Computed values

| Compound | Space group | Theory | 44 component of the elastic stiffness tensor in Voigt notation [GPa] | 55 component of the elastic stiffness tensor in Voigt notation [GPa] | 66 component of the elastic stiffness tensor in Voigt notation [GPa] |
|---|---|---|---|---|---|
| Sc3CoCu2 | Cmmm | r2SCAN | 50.5 | 51.5 | 25.4 |